clean Si(111)-2×2 with adatoms, reaction Ge2H6(g) → GeH3* + GeH3* (dissociative adsorption; GeH3 goes to the Si rest atom and GeH3 to the Si adatom) at an adatom and the nearest rest atom (bare Si and bare Si), 1.54 nm² cell | RPBE//r2SCAN+rVV10 (remark: not checked against measurements) | E_ads before reaction (negative = bound): 0.22 eV | reaction energy from separated reactants to product: -1.48 eV
OH-terminated α-quartz SiO₂(0001) (9.7 geminal silanols/nm²), etch step (*O)2Si(OH)2 + HF(g) → (*O)2SiF(OH) + H2O(g) (HF replacing OH, with a neighbouring group of the surface as the proton's relay), lateral cell area of 1.44 nm² | ωB97M-V//r2SCAN+rVV10 with a CCSD(T) cluster correction (remark: not checked against measurements) | E_ads before reaction (negative = bound): -0.44 eV | ΔE_rxn (separated reactants → separated products): -0.10 eV | ΔE_rxn (separated reactants → adsorbed products, before desorption): -0.45 eV | energy change on desorption of the gaseous product: 0.35 eV